Calculated properties

Ba2Ir3O10(111) surface in C2/m, monoclinic / r2SCAN (remark: perhaps lowered by a distortion) / surface energy γ 0.94 J m⁻²